{"formula": "gas-phase reaction HfCl4 + HOSiH2OSiH2OH → Hf(OSiH2OSiH2OH)Cl3 + HCl", "case": "second reactant: a molecular model of a pair of neighbouring silanols; surface modeled: silica", "xc": "ωB97X-D3(BJ)", "newly formed H–Cl bond distance in product 2 [Å]": 1.28, "Mayer bond order (MBO) of the newly formed H–Cl bond in the second product": 0.99}
{"formula": "the reaction Ir(EtCp)(cod)* → Ir(cyclo[CCH2CH2CHCHCH2CH2CH])(EtCp)* + H* on Ir(111)", "case": "cod: 1,5-cyclooctadiene", "xc": "r²SCAN+rVV10//rev-vdW-DF2", "remark": "this method puts whole depositions too far uphill", "reaction energy with each species adsorbed separately [eV]": -3.00}
{"formula": "OH-terminated amorphous SiO₂ (4.1 OH nm⁻²)", "case": "reaction O-H* + Ru(tmm)(CO)3 → O-Ru(CO)3(tmm·H)* (Ru(tmm)(CO)3 = tricarbonyl(trimethylenemethane)ruthenium) at a full inhibitor layer of (3-aminopropyl)triethoxysilane (bound by APTES + H* → SiC7H18NO2* + C2H6O; 1.4 per nm²), less one molecule per cell,, lateral cell area: 1.45 nm²", "xc": "optB88-vdW//r²SCAN+rVV10", "remark": "not checked against measurements; from a constrained structure, not a true saddle; one patch of a glass that a learned potential made; the slab has a lower form", "saddle-point energy relative to the isolated reactants [eV]": 0.40, "reaction barrier from the adsorbed state [eV]": 1.38, "inhibitor-induced shift in transition-state energy (inhibited minus uninhibited surface, each at its best site) [eV]": 0.50}
{"formula": "aqueous [In(C₂H₃N)(H₂O)₅]³⁺ ion", "case": "octahedral, singlet, ligand bound by 1 N; ligand, in any protonation state: acetonitrile", "xc": "B3LYP-D4/C-PCM with no outer waters", "bond length r(O-H) at the H bearing the most positive charge [Å]": 0.974, "E_ZPE [kJ mol⁻¹]": 447.8, "CN_In": 6}
{"formula": "neutral complex [Cu(C₆H₁₂NO₄)(H₂O)] in water", "case": "roughly tetrahedral, singlet, ligand bound by 1 alcohol OH, 1 amine N and 1 carboxyl O, protonated at alcohol O and coordinated alcohol O; ligand, in any protonation state: bicinate", "xc": "B3LYP-D4/C-PCM with no outer waters", "bond length r(O-H) at the H bearing the most positive charge [Å]": 0.970, "E_ZPE [kJ mol⁻¹]": 569.9, "CN_Cu": 4}
{"formula": "D022 Al3Ti(112) roughened by a half-monolayer strip of its own atoms between two straight steps", "case": "steps spaced roughly 10.8 Å apart, supercell area A = 110 Å²", "xc": "LAK + Boltzmann transport", "remark": "the same calculation in r2SCAN missed its lab check on pure metals", "1 - p (0 for a specular surface)": 0.662, "surface-scattering contribution to the resistivity–thickness product per surface, thick-film limit, averaged over current directions [μΩ cm nm]": 16.72, "thickness times the resistivity added by one surface of a thick film, for [111̄] current running along the steps [μΩ cm nm]": 16.40, "surface-induced resistivity increment times thickness, Δρs·d, per surface (thick film, transport along [11̄0], perpendicular to the steps) [μΩ cm nm]": 16.91}
{"formula": "bare Cu(111)", "case": "full inhibitor layer of hexanethiol (bound by HexSH → C6H13S* + ½ H2), 1.48 nm² cell, 6.1 molecules per nm²", "xc": "optB88-vdW//r²SCAN+rVV10", "remark": "r2SCAN+rVV10 missed its lab check on layers' densities and losses", "total reaction energy of the layer divided by its number of molecules [eV]": -1.63, "ΔE_rxn for re-adsorbing the most weakly bound molecule [eV]": -2.15}
{"formula": "ordered GeSe₀.₇₅S₀.₂₅", "sg": "P1̄", "case": "Al interstitial (Alᵢ), alloy with ordered site occupancies", "xc": "r²SCAN+rVV10 with HSE06 band edges", "remark": "a lower state may be missing; a further charge may be stable", "maximum stable charge state, q_max [e]": 3, "lowest thermodynamically stable charge state [e]": 1}
{"formula": "gas-phase dissociative electron attachment e⁻ + GeMe3(tBu) → GeMe3 + tBu⁻", "xc": "PBE0-D3(BJ)//ωB97X-D3(BJ)", "remark": "not checked against measurements", "thermodynamic threshold (T = 0 K) [eV]": 3.14}
{"formula": "TiCl₄(AsH₃)⁺ → AsH₃⁺ + TiCl₄ (gas phase)", "xc": "ωB97M-V//ωB97X-D3(BJ)", "remark": "not checked against measurements", "ΔE_diss(0 K) [eV]": 0.45}
{"formula": "O-vacancy defect in an a-In-Ga-O film composition of In:Ga = 3:1 (atomic)", "xc": "DFT-r2SCAN", "remark": "a learned potential made the glass; not checked against measurements; the RPA puts such levels lower in energy; leaves out sites that trap nothing; some of its traps are shallow in r2SCAN, and may ionise in a larger cell", "site-to-site variation (standard deviation) of the +2/0 defect level [eV]": 0.30, "site-to-site standard deviation of the +2/0 thermodynamic transition level, allowing any energy-lowering hop in each charge state [eV]": 0.32, "SD over sites of the +2/0 charge transition level, without a site change between charge states [eV]": 0.27}
{"formula": "Al interstitial in a-Ni₅₅W₄₅", "case": "optimized from starting points in the largest free-volume pockets, avg. over sites", "xc": "DFT-r2SCAN", "remark": "this method missed its lab check; a learned potential made the glass; other atoms move most in some hops; single hops understate the barrier to diffusion", "lowest single-hop migration barrier [eV]": 2.21}
{"formula": "isolated neutral Co–Rb diatomic system", "case": "pair energy minus the sum of the isolated-atom energies, lowest state found", "xc": "scalar-relativistic r²SCAN", "remark": "not checked against measurements; r2SCAN's free Co atom has a configuration that isn't the lowest in CCSD(T)", "interaction energy at a separation of 0.9 Å [eV]": 173.9, "interaction energy at a separation of 1 Å [eV]": 104.5, "interaction energy at a separation of 1.1 Å [eV]": 64.47, "interaction energy at a separation of 1.2 Å [eV]": 40.29, "interaction energy at a separation of 1.3 Å [eV]": 25.22, "interaction energy at a separation of 1.4 Å [eV]": 15.74}
{"formula": "hexagonal close-packed Na", "case": "crystal structure from r2SCAN", "xc": "r²SCAN + Boltzmann transport with a constant mean free path", "remark": "not checked against measurements", "three-axis-averaged transverse orbital Δρ/ρ(0) at Bℓ = 100 T nm (ℓ the mean free path) [%]": 0.00, "three-axis-averaged transverse orbital Δρ/ρ(0) at Bℓ = 1000 T nm (ℓ the mean free path) [%]": 0.002, "relative resistivity change from orbital motion in a longitudinal magnetic field, averaged over three axes at Bℓ = 100 T nm [%]": 0.00, "relative resistivity change from orbital motion in a longitudinal magnetic field, averaged over three axes at Bℓ = 1000 T nm [%]": 0.001}
{"formula": "isolated neutral Si–Cr diatomic system", "case": "pair energy minus the sum of the isolated-atom energies, lowest state found", "xc": "scalar-relativistic CCSD(T)", "remark": "not checked against measurements", "interaction energy at a separation of 1.1 Å [eV]": 39.79, "interaction energy at a separation of 1.2 Å [eV]": 25.06, "interaction energy at a separation of 1.3 Å [eV]": 15.78, "interaction energy at a separation of 1.4 Å [eV]": 9.849, "interaction energy at a separation of 1.5 Å [eV]": 5.946, "interaction energy at a separation of 1.6 Å [eV]": 3.327}
{"formula": "yttrium and tungsten co-doped tetragonal-phase ZrO₂ (P42/nmc), at 12.5% and 6.25% of cation sites, respectively", "case": "fully relaxed, single Zr₂₆Y₄W₂O₆₄ SQS", "xc": "r²SCAN+rVV10", "remark": "not checked against measurements; the tetragonal cell is distorted, and is tetragonal only on average", "B_VRH [GPa]": 183, "isotropic aggregate shear modulus, (GV + GR)/2 [GPa]": 65}
{"formula": "CoAl", "sg": "Pm-3m", "case": "free-standing 0.8 nm thick (110) film, 4 atomic layers, with 8.9 N atoms/nm² adsorbed in an ordered layer on the top face", "xc": "r²SCAN on rescaled PBEsol geometries", "Fermi-level DOS normalized per conductor atom [states/(eV atom)]": 0.648}
{"formula": "face-centered cubic Au", "case": "B interstitial (Bᵢ), at the energy minimum of the migration path", "xc": "DFT-r2SCAN", "remark": "the same calculation in PBEsol missed its lab check", "principal value of the isotropic elastic dipole tensor, P (positive = expansive) [eV]": 9.8}
{"formula": "gas-phase dissociative electron attachment e⁻ + Zr(OtBu)2 → Zr(OtBu)⁻ + OtBu", "xc": "PBE0-D3(BJ)//ωB97X-D3(BJ)", "remark": "not checked against measurements", "thermodynamic threshold (T = 0 K) [eV]": 4.51}
{"formula": "a-InGaZnO (In:Ga:Zn = 2:3:1)", "case": "In atom (bonded to 5 O; 3.92 Å from the defect) at an O vacancy holding two H (charge 0; as two H on metals; the missing O was bonded to 2 In, 1 Ga and 1 Zn; nearest metals In at 1.8 Å, Ga at 2.1 Å, Zn at 2.4 Å, In at 2.4 Å and In at 3.4 Å)", "xc": "DFT-r2SCAN", "remark": "such values missed their lab check, which had only other elements; a learned potential made the glass; the sign means little, as η is near 1", "C_Q (e²qQ/h) of ¹¹⁵In [MHz]": -132, "EFG asymmetry parameter η": 0.98}
{"formula": "ZrN", "sg": "Fm3̄m", "case": "self-supporting film (orientation (110), thickness 0.49 nm), 3 ML thick", "xc": "DFT-r2SCAN", "remark": "magnetic here, unlike the bulk, perhaps spuriously", "relaxed interlayer distance between layers 1 and 2 from the top [Å]": 1.534, "relaxed interlayer distance between layers 2 and 3 from the top [Å]": 1.534}
{"formula": "second intermediate along the pathway by which HCl breaks the Si–O bond of Si(OSiH₃)F₂-OSiH₃ (a cluster representing SiO₂) in water", "case": "3 further explicit waters, etchant at 1 mol/L, its parts already together, associative path; at this point: adduct", "xc": "ωB97M-V/SMD//B3LYP-D4", "Si-O Wiberg bond order (bond to the leaving group)": 0.41, "net atomic charge of the silicon centre from intrinsic atomic orbitals [e]": 1.80, "IAO atomic charge on the departing O atom [e]": -0.84, "Wiberg bond index of the newly formed Si–Cl bond": 0.64}
{"formula": "Ga2O3", "sg": "C2/m", "case": "β-gallia-type structure, axes b < c < a, β = 104°, in shear on (100) along [00-1], other stresses relaxed", "xc": "HSE06 on r²SCAN geometries", "remark": "on a coarse k-mesh that may miss the band edges", "band gap at the r2SCAN maximum stress [eV]": 3.33}
{"formula": "a-InGaZnO (In:Ga:Zn = 3:1:2)", "case": "O atom (neighbours In at 2.03 Å (which has 5 O), Ga at 2.08 Å (4 O), In at 2.14 Å (6 O), In at 2.19 Å (6 O); H at 2.29 Å; 2.29 Å from the defect) at interstitial H (charge -1; as H on metal; nearest metals Ga at 1.8 Å, In at 1.8 Å, Zn at 2.9 Å, In at 3.0 Å and In at 3.3 Å)", "xc": "LAK on r²SCAN geometries", "remark": "such values missed their lab check; a learned potential made the glass; usually not the lowest form at this charge", "¹⁷O C_Q [MHz]": -2.53, "EFG asymmetry parameter η": 0.49}
{"formula": "pristine Rh(111) surface", "case": "reaction O2 → O* + O* (dissociative adsorption), 0.99 nm² slab cell", "xc": "r²SCAN+rVV10", "remark": "not checked against measurements; r2SCAN+rVV10's magnetism here may be an artefact", "adsorption energy of the reactant before it reacts (negative values mean binding) [eV]": -1.66, "energy of the product relative to the separated reactants [eV]": -4.45}
{"formula": "the fcc Cu(111) / L10 TiAl(101) junction", "case": "listed from the bottom up, matched at 18:7 surface cells, strained by up to 1%, each crystal's close-packed rows turned from the last one's by 19°", "xc": "DFT-r2SCAN", "remark": "this method missed its lab check; an idealized interface", "W_adh, TiAl on Cu [J m⁻²]": 2.80}
{"formula": "H-terminated Ge(110) (one H per surface Ge atom)", "case": "etch step (*Ge)(*GeH)GeF2 + HF(g) → (*Ge)GeF3 + *GeH2 (HF breaking the Ge-Ge chain bond; once the site has reacted with 1 HF), periodic slab with a lateral area of 1.36 nm²", "xc": "HSE06-D3(BJ)//r²SCAN+rVV10", "remark": "r2SCAN+rVV10 missed its lab check on barriers", "activation energy Ea with respect to the adsorbed reactant state [eV]": 1.75, "ΔETS vs. isolated reactants [eV]": 1.43, "reverse barrier [eV]": 1.23}
{"formula": "the transition state of the gas-phase ligand exchange Cu(acac)2 + Zn(C2H5)2 → Cu(C2H5)(acac) + Zn(C2H5)(acac)", "case": "doublet path; acac: acetylacetonate", "xc": "ωB97X-D3(BJ)", "length of the Cu-O bond being cleaved [Å]": 1.93, "MBO of the breaking Cu–O bond": 1.01, "length of the Zn-C bond being cleaved [Å]": 2.05, "MBO of the breaking Zn–C bond": 0.75, "length of the developing copper–carbon bond [Å]": 2.41, "MBO(Cu···C) for the bond being formed": 0.30}
{"formula": "freestanding (111)-oriented ZrO₂ thin film 2 cation layers thick, cut from the ferroelectric orthorhombic Pca2_1 phase", "case": "polar c axis, coverage of 4 H₂O per 46 Å² on each face", "xc": "r²SCAN+rVV10", "remark": "not checked against measurements", "average Bader charge per cation in cation layer 1 from the P+ surface [e]": 2.68, "average Bader charge per cation in cation layer 2 from the P+ surface [e]": 2.69}
{"formula": "amorphous-phase TiO₂", "case": "reaction Ti-O + H2 → Ti-H + H-O of one molecule with one Ti-O bond, scission of a representative 1.92 Å bond, with 6 O around the attacked titanium and 3 Ti around the leaving oxygen, whose other bonds lie 97° and 155° from it", "xc": "r²SCAN+rVV10", "remark": "a learned potential made the glass; other bonds change too; reducing the cations instead may be far more favourable; the attacked bond doesn't fully break", "zero-point correction to ETS, with the free gas and the empty glass as reference [eV]": 0.21}
{"formula": "a-InGaZnO (In:Ga:Zn = 1:1:4)", "case": "O atom (of a hydroxyl; neighbours Zn at 2.01 Å (which has 5 O), Zn at 2.05 Å (4 O), Zn at 2.12 Å (5 O); H at 0.976 Å; 0.98 Å from the defect) at an O vacancy holding two H (charge +2; as one H on metal and a hydroxyl; the missing O was bonded to 4 Zn; nearest metals Zn at 2.0 Å, Zn at 2.3 Å, Zn at 2.3 Å, Zn at 2.3 Å and Zn at 3.5 Å)", "xc": "HSE06 on r²SCAN geometries", "remark": "such values missed their lab check; a learned potential made the glass", "¹⁷O C_Q [MHz]": -5.91, "EFG asymmetry parameter η": 0.41}
{"formula": "prereaction complex for HfCl₄(g) + Si(NH₂)₄(g) → Hf(NH₂)Cl₃(g) + SiCl(NH₂)₃(g)", "case": "singlet; second reactant: a molecular model of an amino group; surface modeled: silicon nitride", "xc": "PBE0-D3(BJ)//ωB97X-D3(BJ)", "remark": "not checked against measurements", "enthalpy relative to the separated reactants at 298 K [kJ mol⁻¹]": -155.6}